mTASK predicts that tetragonal AgYBa2O4 in P4/mmm, #123 (under 10 GPa) has a calculated band gap of 3.35 eV.
r²SCAN predicts that rhombohedral Sn4Cu2In in R-3m, #166 has a volume of 23.0 Å³/atom.